{"formula": "Ba2FeO3F", "sg": "P4/nmm", "xc": "HSE06", "calculated VBM–CBM gap [eV]": 3.8}
{"formula": "Li2TbSbS4", "sg": "P2/m", "xc": "HSE06", "remark": "4f levels left out", "calculated VBM–CBM gap [eV]": 2.0}
{"formula": "C14H7N4O12Rb", "sg": "P-1", "xc": "HSE06", "calculated VBM–CBM gap [eV]": 3.6}
{"formula": "Tl3BiPa2O9", "sg": "P-3m1", "xc": "HSE06", "calculated VBM–CBM gap [eV]": 2.1}